DFT results

When Mg on B's site next to a vacancy of N in BN (space group F-43m) (charge -1, spin 1/2, about Cs symmetry, nucleus: B with 3 N at 1.54 to 1.55 Å, with the most spin) is calculated with HSE (remark: in a test radical the isotropic part was over 25% off the all-electron value), the principal ¹¹B hyperfine coupling constant of smallest magnitude is 209 MHz, the intermediate-magnitude principal value of A(¹¹B) is 211 MHz, the ¹¹B principal hyperfine component A_zz (largest in magnitude) is 327 MHz and the core-polarization contribution to the ¹¹B isotropic hyperfine coupling constant is -51.1 MHz.